| formula | symmetry | theory | result |
|---|---|---|---|
| NbS2I2 | C2/m | an optimally tuned hybrid (PBE-based) | tuned share of exact exchange at short range 8.8 %; spread of the Wannier function that it's tuned on 3.34 Å² |
| Rb₃InS₃ | #12 | HSE | computed band gap 3.41 eV |
| Mo₂CH | #166 | r²SCAN | shear modulus 168 GPa; Young's modulus 426 GPa |
| Li₂AlCrO₄ | #12 | r2SCAN+U | volume 8.4 Å³/atom |
| Tl2CdSc2Te5 | P3m1 | HSE | net moment 0.00 μB/atom |
| SrGe₃O₆ | #163 | r²SCAN | computed band gap 3.05 eV |
| RbLi₄NbO₅ | #2 | r²SCAN | oxidation limit against Li 2.95 V; reduction limit against Li 0.60 V; capacity for Li of the first step of oxidation 86 mAh/g; capacity for Li of the first step of reduction 62 mAh/g; width of the voltage window against Li 2.36 V |
| BaSiO₃ | #82 | r²SCAN | net moment 0.00 μB/atom |
| FeAl(PO₄)₂ | #5 | r²SCAN | density 2.50 g/cm³; energy above competing phases 16 meV/atom; cohesive energy 5.62 eV/atom |
| CaNiIn4 | Cmcm | r²SCAN | bulk modulus 62 GPa |
| CoAsTe | #198 | HSE | computed band gap 1.04 eV |
| IrO₂F₂ | #43 | r²SCAN | volume 11.8 Å³/atom |